Calculated properties

When C$_2$H$_5$ adsorbed on the (111) surface of Rh precovered with 2.5 Me-amd per nm² (1.57 nm² cell, Me-amd: N,N'-dimethylacetamidinate) is calculated with rev-vdW-DF2, the net atoms-in-molecules (AIM) charge of the adsorbate is -0.18 e, the ΔΦ$_{ads}$ is 0.00 eV and the largest harmonic frequency of the adsorbed species is 2992 cm⁻¹.

We ran PBE0-D3(BJ) on r2SCAN+rVV10 geometries on the reaction Si-N + H2S → Si-SH + H-N of one molecule with one Si-N bond in vitreous Si$_2$N$_2$O (at one 1.69 Å bond picked as typical, with the attacked Si bonded to 3 N and 1 O, and the leaving N to 3 Si at angles of 121° and 139° to the bond) (remark: the same calculation in r2SCAN+rVV10 missed its lab check on reaction energies; a learned potential made the glass; other bonds change too; the attacked bond doesn't fully break) and found that its energy of reaction from the separated gas molecule and glass, negative when energetically favored is 1.54 eV.